{"formula": "Mg14SiY", "sg": "#38", "xc": "DFT (r2SCAN)", "reflectance at a wavelength of 450 nm [%]": 81, "reflectance at a wavelength of 550 nm [%]": 81, "reflectance at a wavelength of 633 nm [%]": 80, "reflectance at a wavelength of 650 nm [%]": 81}